Simulation summary

formula  space group  theory  incompressibility [GPa]
CsY$_3$F$_{10}$  No. 225  r2SCAN+rVV10  101
Y$_2$HfO$_5$  No. 62  DFT (r2SCAN)  160